Simulation summary

DFT (r2SCAN) run on Au [Fm-3m], interstitial F, under 1 bar of F2, if no compound forms (remark: not checked against measurements; beyond the dilute limit, so only a formal value) finished: log10 of the fluorine solubility (atoms per host atom) at 100 °C = -1.3